Calculated properties

According to DD-RSH-CAM with spin-orbit coupling, monoclinic Sr2PH [P2_1/c, #14] has a calculated band gap E_g of 2.67 eV.

According to HSE06, lepidocrocite-type VO(OH) [Cmc2_1, #36] has a calculated band gap E_g of 3.07 eV.

At the HSE06+D3 level, PtSnSe4 [P2/c] shows a calculated band gap E_g of 0.89 eV.

According to r2SCAN, monoclinic titanium carbide Ti6C5 [C2/m, #12] has a calculated band gap E_g of 0.00 eV.

According to HSE06+D3, orthorhombic AlSiS3 [Cmc2_1, #36] has a calculated band gap E_g of 3.39 eV.

At the HSE06 level, Si5C2N4 [Cmc21] shows a calculated band gap E_g of 3.29 eV.

At the r2SCAN level, monoclinic K2MgFe(CN)6 [P2_1/c, #14] shows a calculated band gap E_g of 4.72 eV.

According to r2SCAN, tetragonal strontium rhodium palladium germanide Sr2RhPd3Ge4 [P-4m2, #115] has a calculated band gap E_g of 0.00 eV.

According to HSE06, cubic barium cadmium titanium oxide BaCdTi2O6 [Fm-3m, #225] has a calculated band gap E_g of 1.87 eV.

According to HSE06, TlSe-type InGaTe2 [I4/mcm, #140] has a calculated band gap E_g of 0.00 eV.

At the r2SCAN level, orthorhombic zinc chromium oxide ZnCrO4 [Cmcm, #63] shows a calculated band gap E_g of 2.24 eV.

At the DD-r2SCANH with spin-orbit coupling level, LiGaTiGeO6 [Cm] shows a calculated band gap E_g of 5.12 eV.